{"compound": "InGaAl₂AsPSb₂", "space_group": "P1, No. 1", "method": "LDA", "remark": "doubtful: it includes the strain energy of another functional's geometry", "energy of mixing from InGaAl2P2Sb2 and InGaAl2As2Sb2 in the P2 structure [meV/atom]": 0.912}